## TaMo6 (space group I4/mmm, tetragonal), (100) surface, film 4.7 angstroms in thickness
HSE06 results
remark: doubtful: it includes the strain energy of another functional's geometry
surface energy per unit area: 3.7 J m⁻²

## YbPb (space group P4/mmm, tetragonal), (101) surface, film 13.8 angstroms in thickness
MS-PBEl results
remark: doubtful: it includes the strain energy of another functional's geometry
surface energy per unit area: 0.6 J m⁻²

## Mg4In5Ga (space group P-1), (100) surface, 10.2 Å film
r²SCAN results
surface energy per unit area: 0.6 J m⁻²

## CaAlSi (space group I41md, tetragonal), (100) surface, film 6.3 angstroms in thickness
LDA results
remark: doubtful: it includes the strain energy of another functional's geometry
surface energy per unit area: 1.1 J m⁻²

## Hf4MnRh3 (space group P4/mmm), (110) surface, 6.8 Å film
PBEsol results
surface energy per unit area: 2.0 J m⁻²

## BaAu6Ge (space group R-3m, rhombohedral), (10-10) surface, film 9.8 angstroms in thickness
WC results
remark: doubtful: it includes the strain energy of another functional's geometry
surface energy per unit area: 0.7 J m⁻²

## Zr2Ti3Si4 (space group P21/c, monoclinic), (010) surface, film 6.8 angstroms in thickness
PBEsol results
surface energy per unit area: 2.6 J m⁻²

## PdAu2In (space group I-4m2, tetragonal), (100) surface, film 4.1 angstroms in thickness
r²SCAN results
surface energy per unit area: 1.1 J m⁻²

## CoNiCu6 (space group R3m, rhombohedral), (11-20) surface, film 6.2 angstroms in thickness
PBEsol results
surface energy per unit area: 2.1 J m⁻²

## Sr3Cu2Ge3 (space group Cmcm, orthorhombic), (010) surface, film 11.4 angstroms in thickness
WC results
remark: doubtful: it includes the strain energy of another functional's geometry
surface energy per unit area: 0.8 J m⁻²

## Au3CuIn (space group P21/c, monoclinic), (001) surface, film 8.3 angstroms in thickness
HSE06 results
remark: doubtful: it includes the strain energy of another functional's geometry
surface energy per unit area: 0.9 J m⁻²

## NbCoNiAl (space group F-43m), (110) surface, 8.3 Å film
r²SCAN results
surface energy per unit area: 2.2 J m⁻²

## AgCuAu2Sn2 (space group Cmme, orthorhombic), (010) surface, film 13.3 angstroms in thickness
r²SCAN results
surface energy per unit area: 0.8 J m⁻²

## LaIrAs2 (space group R-3m, rhombohedral), (11-20) surface, film 8.1 angstroms in thickness
PBEsol results
surface energy per unit area: 1.2 J m⁻²

## HfNb2B4 (space group Immm), (010) surface, 8.3 Å film
r²SCAN results
surface energy per unit area: 4.1 J m⁻²

## YAgAl4Ge2 (space group R-3m), (11-20) surface, 6.3 Å film
PBEsol results
surface energy per unit area: 1.1 J m⁻²

## MgSc2SnO6 (space group P-3m1, trigonal), (10-10) surface, film 11.6 angstroms in thickness
rigid-ion Morse (force field) results
surface energy per unit area: 0.8 J m⁻²

## MoPd2 (space group Cmcm, orthorhombic), (100) surface, film 8.2 angstroms in thickness
vdW-DF3-opt1 results
remark: doubtful: it includes the strain energy of another functional's geometry
surface energy per unit area: 2.6 J m⁻²

## Y2Pt6Si (space group R-3m), (0001) surface, 5.8 Å film
HSE06 results
remark: doubtful: it includes the strain energy of another functional's geometry
surface energy per unit area: 1.0 J m⁻²

## SrMgAu2Zn2 (space group P-3m1), (11-20) surface, 9.0 Å film
PBEsol results
surface energy per unit area: 1.0 J m⁻²

## FeRh2In (space group Fm-3m), (110) surface, 4.4 Å film
HSE06 results
remark: doubtful: it includes the strain energy of another functional's geometry
surface energy per unit area: 1.7 J m⁻²

## ZrMoO4 (space group Cmmm, orthorhombic), (100) surface, film 13.4 angstroms in thickness
MACE-MPA-0 (machine-learned potential) results
surface energy per unit area: 0.8 J m⁻²

## CrIr3 (space group Pm-3m), (111) surface, 8.7 Å film
BLYP results
remark: doubtful: it includes the strain energy of another functional's geometry
surface energy per unit area: 2.0 J m⁻²

## BaZnSe2 (space group Pnma), (001) surface, 7.6 Å film
PBEsol results
surface energy per unit area: 0.5 J m⁻²